DFT results

## Rb<sub>3</sub>SiTe<sub>3</sub> (space group C2/m)
PBEsol results
average distance from the Rb site to its first coordination shell: 3.901 Å